First-principles data

We ran r2SCAN+rVV10 on P substituting for Se in an isolated 2H-WSe₂ monolayer biaxially stretched by 2% (remark: a lower bound, as the guest's own compounds aren't counted; not checked against measurements) and found that its E_f (q = 0), W-rich, μ_P from black P is 0.64 eV and its E_f (q = 0), Se-rich, μ_P from black P is 1.44 eV.